Calculated properties

| formula | space group | system | functional | lowest Γ-point phonon frequency excluding acoustic modes (imaginary reported as negative) [cm⁻¹] |
|---|---|---|---|---|
| WMo2S4Te2 | Cm | -1% uniaxial strain along [010] | PET-OMat-S+D3(BJ) (machine-learned potential) | 78.79 |